First-principles data

* gaseous InH3(NH3), name: amminetrihydridoindium: ωB97M-V without VV10//ωB97X-D3(BJ) permanent dipole moment 4.69 D
* gaseous GeH2Cl2, name: dichlorogermane: ωB97M-V without VV10//ωB97X-D3(BJ) permanent dipole moment 2.01 D
* an isolated pair of neutral O and Zn atoms, lowest electronic state found, positive if the Zn end is positive: scalar-relativistic r2SCAN permanent dipole moment (PDM) at R = 0.4 Å -0.62 D, permanent dipole moment (PDM) at R = 0.45 Å -1.02 D, permanent dipole moment (PDM) at R = 0.5 Å -1.30 D, permanent dipole moment (PDM) at R = 0.6 Å -1.62 D, permanent dipole moment (PDM) at R = 0.7 Å -1.61 D, permanent dipole moment (PDM) at R = 0.8 Å -1.13 D
* gaseous Rh(hfac)(CO)2, hfac: hexafluoroacetylacetonate: ωB97X-D3(BJ) total dipole moment 1.22 D
* gaseous AlMe2(CH2Ph), name: (benzyl)dimethylaluminium: ωB97M-V without VV10//ωB97X-D3(BJ) permanent dipole moment 0.34 D
* isolated neutral Ti–Kr diatomic system, most stable electronic state found, plus sign indicates excess positive charge on the Kr side: scalar-relativistic r2SCAN permanent dipole moment (PDM) at R = 1.2 Å -0.16 D, permanent dipole moment (PDM) at R = 1.3 Å -0.40 D, permanent dipole moment (PDM) at R = 1.4 Å -0.28 D, permanent dipole moment (PDM) at R = 1.5 Å 0.16 D, permanent dipole moment (PDM) at R = 1.6 Å 0.50 D, permanent dipole moment (PDM) at R = 1.8 Å 1.31 D
* gaseous RhH(CH3)Cp: ωB97X-D3(BJ) total dipole moment 2.26 D
* gaseous AlMe2(OAc): PBE0-D3(BJ) dipole moment μ 2.21 D, E_HOMO -7.49 eV, calculated E_LUMO − E_HOMO 7.00 eV, E_ZPE 324.1 kJ mol⁻¹, standard molar entropy S°_m(298 K) 412 J/(mol K), harmonic frequency of the strongest IR band 1549 cm^-1
* gaseous AlCl(OH), name: chloro(hydroxo)aluminium: ωB97M-V without VV10//ωB97X-D3(BJ) permanent dipole moment 2.80 D
* gaseous WH2(HCOO)Cp: ωB97X-D3(BJ) total dipole moment 1.80 D
* isolated neutral Br–Bi diatomic system, most stable electronic state found, plus sign indicates excess positive charge on the Bi side: scalar-relativistic r2SCAN permanent dipole moment (PDM) at R = 0.8 Å -2.85 D, permanent dipole moment (PDM) at R = 0.9 Å -2.34 D, permanent dipole moment (PDM) at R = 1 Å -2.07 D, permanent dipole moment (PDM) at R = 1.1 Å -2.02 D, permanent dipole moment (PDM) at R = 1.2 Å -2.10 D, permanent dipole moment (PDM) at R = 1.3 Å -2.21 D
* gaseous WO(NH2NH)F3: ωB97X-D3(BJ) total dipole moment 6.48 D
* gaseous SeO(OH)2, name: dihydroxooxoselenium: ωB97M-V without VV10//ωB97X-D3(BJ) permanent dipole moment 0.75 D
* gaseous GaC6H13O3, the monomer of Ga2(C4H7O3)2(Me)4 (C4H7O3 has SMILES COC(=O)C(C)[O-]), from the crystal with space group P21/c, 2 formula units per primitive cell: rev-vdW-DF2 permanent dipole moment 4.23 D, lowest harmonic vibrational frequency 36 cm^-1
* gaseous MoOCl3F: ωB97X-D3(BJ) total dipole moment 0.48 D
* isolated neutral Y–Zr diatomic system, most stable electronic state found, plus sign indicates excess positive charge on the Zr side: scalar-relativistic r2SCAN permanent dipole moment (PDM) at R = 2.2 Å -1.40 D, permanent dipole moment (PDM) at R = 2.4 Å 1.00 D
* isolated neutral Cr–Tl diatomic system, most stable electronic state found, plus sign indicates excess positive charge on the Tl side: scalar-relativistic r2SCAN permanent dipole moment (PDM) at R = 0.7 Å -2.30 D, permanent dipole moment (PDM) at R = 0.8 Å -2.05 D, permanent dipole moment (PDM) at R = 0.9 Å -2.20 D, permanent dipole moment (PDM) at R = 1 Å -2.74 D, permanent dipole moment (PDM) at R = 1.1 Å 0.93 D, permanent dipole moment (PDM) at R = 1.2 Å 0.05 D
* gaseous VBr2: PBE0-D3(BJ) dipole moment μ 0.00 D, E_HOMO -7.47 eV, calculated E_LUMO − E_HOMO 4.24 eV, E_ZPE 4.0 kJ mol⁻¹, standard molar entropy S°_m(298 K) 313 J/(mol K), harmonic frequency of the strongest IR band 398 cm^-1
* isolated neutral Rb–Ba diatomic system, most stable electronic state found, plus sign indicates excess positive charge on the Ba side: scalar-relativistic r2SCAN permanent dipole moment (PDM) at R = 0.35 Å -3.42 D, permanent dipole moment (PDM) at R = 0.4 Å -1.47 D, permanent dipole moment (PDM) at R = 0.45 Å -0.70 D, permanent dipole moment (PDM) at R = 0.5 Å -1.13 D, permanent dipole moment (PDM) at R = 0.6 Å -1.19 D, permanent dipole moment (PDM) at R = 0.7 Å 0.47 D
* gaseous Ru(cyclo[CH2CHCHCHCHCH])(CO)3: ωB97X-D3(BJ) total dipole moment 2.91 D
* gaseous Al(OMe), name: methoxoaluminium: ωB97M-V without VV10//ωB97X-D3(BJ) permanent dipole moment 0.83 D
* isolated neutral As–Se diatomic system, most stable electronic state found, plus sign indicates excess positive charge on the Se side: scalar-relativistic r2SCAN permanent dipole moment (PDM) at R = 2 Å -0.41 D
* gaseous In(iPr-amd), iPr-amd: N,N'-diisopropylacetamidinato: PBE0-D3(BJ) dipole moment μ 2.11 D, E_HOMO -5.58 eV, calculated E_LUMO − E_HOMO 4.43 eV, E_ZPE 637.8 kJ mol⁻¹, standard molar entropy S°_m(298 K) 511 J/(mol K), harmonic frequency of the strongest IR band 1564 cm^-1
* isolated neutral Sn–Pb diatomic system, most stable electronic state found, plus sign indicates excess positive charge on the Pb side: scalar-relativistic r2SCAN permanent dipole moment (PDM) at R = 1.5 Å 0.24 D, permanent dipole moment (PDM) at R = 1.6 Å 0.24 D, permanent dipole moment (PDM) at R = 1.8 Å 0.22 D, permanent dipole moment (PDM) at R = 2 Å 0.21 D, permanent dipole moment (PDM) at R = 2.2 Å 0.27 D, permanent dipole moment (PDM) at R = 2.4 Å 0.36 D
* isolated neutral B–Mg diatomic system, most stable electronic state found, plus sign indicates excess positive charge on the Mg side: scalar-relativistic r2SCAN permanent dipole moment (PDM) at R = 0.07 Å -0.77 D, permanent dipole moment (PDM) at R = 0.1 Å -1.26 D, permanent dipole moment (PDM) at R = 0.125 Å -1.58 D, permanent dipole moment (PDM) at R = 0.15 Å -1.81 D, permanent dipole moment (PDM) at R = 0.2 Å -2.01 D, permanent dipole moment (PDM) at R = 0.25 Å -2.72 D
* isolated neutral Ni–Mo diatomic system, most stable electronic state found, plus sign indicates excess positive charge on the Mo side: scalar-relativistic r2SCAN permanent dipole moment (PDM) at R = 0.6 Å 3.20 D, permanent dipole moment (PDM) at R = 0.7 Å 3.22 D, permanent dipole moment (PDM) at R = 0.8 Å 3.52 D, permanent dipole moment (PDM) at R = 0.9 Å 3.53 D, permanent dipole moment (PDM) at R = 1 Å 3.24 D, permanent dipole moment (PDM) at R = 1.1 Å 2.91 D
* gaseous Si(CH3)3(NHSiH2NHSiH2N(CH3)2): ωB97X-D3(BJ) total dipole moment 0.50 D
* gaseous SbH2I, name: dihydridoiodoantimony: ωB97M-V without VV10//ωB97X-D3(BJ) permanent dipole moment 1.94 D
* gaseous Mo(NMe2)5: PBE0-D3(BJ) dipole moment μ 0.29 D, E_HOMO -4.56 eV, calculated E_LUMO − E_HOMO 3.06 eV, E_ZPE 1078.7 kJ mol⁻¹, standard molar entropy S°_m(298 K) 666 J/(mol K), harmonic frequency of the strongest IR band 2971 cm^-1
* gaseous PI3, name: phosphorus triiodide: ωB97M-V without VV10//ωB97X-D3(BJ) permanent dipole moment 0.04 D
* isolated neutral Mg–Bi diatomic system, most stable electronic state found, plus sign indicates excess positive charge on the Bi side: scalar-relativistic r2SCAN permanent dipole moment (PDM) at R = 2 Å -3.31 D, permanent dipole moment (PDM) at R = 2.2 Å -3.79 D, permanent dipole moment (PDM) at R = 2.4 Å -4.10 D, permanent dipole moment (PDM) at R = 2.6 Å -0.52 D
* gaseous Mo(C9H14Si)2 (C9H14Si has SMILES C[Si](C)(C)c1ccccc1), from the crystal with space group P212121, 4 formula units per primitive cell, hypothetical packing copied from the Cr analogue: rev-vdW-DF2 permanent dipole moment 0.18 D, mean r(Mo–C) 2.282 Å